## AsBi2Te (space group #166), (10-10) facet, 6.5 Å film
PBEsol results
remark: doubtful
density of states N(E) averaged over approximately EF ± 0.2 eV: 0.439 states/eV per atom

## Ru4IrNiAl4 (space group P4mm), (110) surface, 8.3 Å film
r2SCAN results
density of states N(E) averaged over approximately EF ± 0.2 eV: 0.917 states/eV per atom

## CaCo2Sb2 (space group #139), (101) facet, 11.8 Å film
HSE06 results
density of states N(E) averaged over approximately EF ± 0.2 eV: 0.190 states/eV per atom
spin polarization ratio near the Fermi energy: 61.32 %
highest spin magnetic moment among all atomic sites: 1.895 Bohr magnetons

## BiSc2Se (space group #166), (10-10) facet, 6.9 Å film
HSE06 results
density of states N(E) averaged over approximately EF ± 0.2 eV: 0.531 states/eV per atom

## Ir2CuAl4 (space group R-3m)
PBEsol results
density of states N(E) averaged over approximately EF ± 0.2 eV: 0.256 states/eV per atom
arithmetic mean of the Voigt and Reuss shear moduli: 72.96 GPa
Young's modulus (Voigt–Reuss–Hill average): 191.6 GPa
elastic tensor component C11: 294.9 GPa
elastic tensor component C12: 138.0 GPa
elastic tensor component C13: 101.8 GPa

## Al2Ir2La, (100)-oriented slab, about 8 Å thick (on the ordered crystal's own axes), with Cd for the outermost Al
PBEsol results
density of states N(E) averaged over approximately EF ± 0.2 eV: 0.542 states/eV per atom

## InRh2Ta2 (space group #139)
PBEsol results
density of states N(E) averaged over approximately EF ± 0.2 eV: 0.780 states/eV per atom
arithmetic mean of the Voigt and Reuss shear moduli: 41.54 GPa
Young's modulus (Voigt–Reuss–Hill average): 115.9 GPa
elastic tensor component C11: 225.2 GPa
elastic tensor component C12: 194.0 GPa
elastic tensor component C13: 172.1 GPa

## AlCo2Ni (space group #119)
PBEsol+SOC results
density of states N(E) averaged over approximately EF ± 0.2 eV: 0.933 states/eV per atom
highest spin magnetic moment among all atomic sites: 1.368 Bohr magnetons
max. abs. orbital moment on a single atom: 0.069 Bohr magnetons

## Al3NiSc3Si2 (space group #189), (10-10) facet, 5.7 Å film
PBEsol results
density of states N(E) averaged over approximately EF ± 0.2 eV: 0.443 states/eV per atom

## AgPt4, (101)-oriented slab, about 10 Å thick ({531} on the underlying cubic axes), with Pd for the outermost Pt
r2SCAN results
density of states N(E) averaged over approximately EF ± 0.2 eV: 1.312 states/eV per atom

## Ca5GeZn4, (110)-oriented slab, about 10 Å thick (on the ordered crystal's own axes), with Mg for the outermost Ca
rev-vdW-DF2 results
density of states N(E) averaged over approximately EF ± 0.2 eV: 0.530 states/eV per atom

## Hf2Mg2Pt3 (space group #166), (10-11) facet, 3.9 Å film
PBEsol results
density of states N(E) averaged over approximately EF ± 0.2 eV: 0.409 states/eV per atom